Calculated properties

crystal; system; method; remark; result
hydroxylated monoclinic HfO2(-111) slab with a terminal OH density of 2.3 nm⁻² and a bridging OH density of 2.3 nm⁻²; reaction Mo(CO)6 → Mo(CO)5* + CO, 1.31 nm² cell; r2SCAN+rVV10; -; length of the new Mo-O bond in the product 2.27 angstrom
hydroxylated wurtzite ZnO(0001) (5.6 bridging OH/nm²); reaction MoF6 → MoF5* + F*, 1.08 nm² cell; r2SCAN+rVV10; "other bonds change too; the polar slab has an unscreened field"; "length of the new Mo-O bond in the product 1.73 angstrom; length of the new F-Zn bond in the product 2.11 angstrom"